First-principles data

Formula & Case & Functional & Remark & Result \\
\hline
low-density a-InGaZnO4 model with ρ = 4.75 g·cm⁻³ & In atom (bonded to 5 O; 3.90 Å from the defect) at interstitial H (charge -1; as H on metal; nearest metals Ga at 1.7 Å, In at 2.0 Å, In at 2.4 Å, In at 3.2 Å and Ga at 3.4 Å) & r²SCAN & such values missed their lab check, which had only other elements; a learned potential made the glass; usually not the lowest form at this charge & nuclear quadrupole interaction constant C_Q(¹¹⁵In) -181 MHz; asymmetry parameter of the nuclear quadrupole interaction 0.87 \\
In-Ga-O in the amorphous phase (In:Ga at. ratio 1:1) & In atom (neighbours O at 2.08, 2.18, 2.20, 2.31 and 2.34 Å; H at 1.81 Å; nearest metal Ga at 3.10 Å; 1.81 Å from the defect) at an O vacancy holding one H (charge +1; as H on metal; the missing O was bonded to 3 In; nearest metals In at 2.0 Å, In at 2.2 Å, In at 2.5 Å, Ga at 3.4 Å and In at 3.4 Å) & r²SCAN & such values missed their lab check, which had only other elements; a learned potential made the glass & nuclear quadrupole interaction constant C_Q(¹¹⁵In) -206 MHz; asymmetry parameter of the nuclear quadrupole interaction 0.54 \\
a-InGaZnO (In:Ga:Zn = 10:1:1) & In atom (bonded to 4 O and 1 H; to 5 O without the defect; 1.99 Å from the defect) at an O vacancy holding one H (charge +1; as H on metal; the missing O was bonded to 3 In and 1 Zn; nearest metals In at 2.1 Å, In at 2.2 Å, Zn at 2.4 Å, In at 2.8 Å and In at 3.4 Å) & HSE06 on r2SCAN geometries & such values missed their lab check, which had only other elements; a learned potential made the glass & nuclear quadrupole interaction constant C_Q(¹¹⁵In) 168 MHz \\
In-Zn-O in the amorphous phase (In:Zn at. ratio 5:1) & In atom (bonded to 5 O; 3.98 Å from the defect) at an O vacancy (charge 0; the missing O was bonded to 3 In; nearest metals In at 1.9 Å, In at 2.5 Å, In at 2.5 Å, In at 3.1 Å and In at 3.3 Å) & LAK on r2SCAN geometries & such values missed their lab check, which had only other elements; a learned potential made the glass; it may ionize in a larger cell & nuclear quadrupole interaction constant C_Q(¹¹⁵In) 117 MHz \\
a-In2O3 & In atom (with a share of the trapped electrons; neighbours O at 2.12, 2.19, 2.21 and 2.30 Å; nearest metal In at 2.99 Å; 3.92 Å from the defect) at interstitial H (charge -1; as a hydroxyl; nearest metals In at 2.6 Å, In at 2.7 Å, In at 2.7 Å, In at 3.2 Å and In at 3.2 Å) & r²SCAN & such values missed their lab check, which had only other elements; a learned potential made the glass; it may ionize in a larger cell; metals trap two of the electrons, and in HSE06 such forms are almost never as stable as charge +1; includes a lasting rearrangement of the glass & nuclear quadrupole interaction constant C_Q(¹¹⁵In) 155 MHz; asymmetry parameter of the nuclear quadrupole interaction 0.79 \\
amorphous In-Ga-Zn oxide (In:Ga:Zn = 4:1:1) & In atom (neighbours O at 2.10, 2.11, 2.13, 2.16 and 2.19 Å; nearest metal Zn at 3.06 Å; 2.42 Å from the defect) at an O vacancy (charge +2; the missing O was bonded to 3 In and 1 Zn; nearest metals In at 2.4 Å, In at 2.6 Å, Zn at 2.6 Å, In at 2.7 Å and In at 3.3 Å) & r²SCAN & such values missed their lab check, which had only other elements; a learned potential made the glass; the sign means little, as η is near 1 & nuclear quadrupole interaction constant C_Q(¹¹⁵In) 227 MHz; asymmetry parameter of the nuclear quadrupole interaction 0.90 \\
a-InGaZnO (In:Ga:Zn = 2:1:1) & In atom (neighbours O at 2.09, 2.16, 2.17, 2.24 and 2.33 Å; H at 1.88 Å; nearest metal Ga at 3.07 Å; 1.88 Å from the defect) at interstitial H (charge -1; as H on metal; nearest metals In at 1.9 Å, In at 1.9 Å, In at 2.9 Å, Zn at 3.3 Å and Ga at 3.4 Å) & LAK on r2SCAN geometries & such values missed their lab check, which had only other elements; a learned potential made the glass; usually not the lowest form at this charge & nuclear quadrupole interaction constant C_Q(¹¹⁵In) -149 MHz; asymmetry parameter of the nuclear quadrupole interaction 0.12 \\
a-InGaZnO (In:Ga:Zn = 3:1:1) & In atom (bonded to 6 O at 2.10 to 2.36 Å), non-defective cell, melt-quench realization 4 & r²SCAN & such values missed their lab check, which had only other elements; a learned potential made the glass & nuclear quadrupole interaction constant C_Q(¹¹⁵In) -203 MHz; asymmetry parameter of the nuclear quadrupole interaction 0.71 \\